Crystal	Space group	System	Theory	Remark	Result	expt.
VTaSi₂	R-3m	-	MACE-MPA-0 (machine-learned potential)	-	lowest optical phonon at the zone centre (negative if imaginary) 149.2 cm⁻¹	-
SrCaTi₂O₆	P4/mmm	-	DFT (PBEsol)	-	lattice constant a 3.874 Å; lattice constant c 7.745 Å; density 4.562 g/cm³; mean distance to the nearest neighbour 2.090 Å	-
RbYCr₂O₆	P4/mmm	uniaxial strain ∥ [100]: -3.6%, transverse dimensions constant	MACE-MPA-0 (machine-learned potential)	-	energy relative to the unstrained cell 11.39 meV/atom; uniaxial stress, positive in tension -9.136 GPa	-
diamond (carbon)	-	uniaxially strained by -1% along [001]	GW (G0W0 from PBEsol)	-	calculated smallest direct gap 7.126 eV	unstrained C (diamond, Fd-3m): smallest direct gap 7.3 eV (298 K)
ThGeSe	I4/mmm	-	AM05	doubtful	density of states within about 0.2 eV of the Fermi level 0.204 states/eV per atom	-
TaCoCuAl	P4mm	-	PET-OMat-S (machine-learned potential)	-	elastic constant C44 118.1 GPa; Poisson's ratio (Hill average) 0.307; longitudinal speed of sound in a polycrystal 5.094 km/s; transverse speed of sound in a polycrystal 2.688 km/s; elastic Debye temperature 376.2 K	-
cubic CuTi₂S₄	-	+1% (001) biaxial strain	DFT (r2SCAN)	-	density 3.809 g/cm³; mean distance to the nearest neighbour 2.307 Å; shortest distance from Cu to its first shell of neighbours 2.252 Å; longest distance from Cu to its first shell of neighbours 2.252 Å; strain normal to the (001) plane -1.075 %	-
CuAu-I ordered InGaAs₂	-	-1.5% (001) biaxial strain	revPBE	-	energy relative to the unstrained cell 3.423 meV/atom; mean in-plane stress, positive in tension -1.292 GPa	-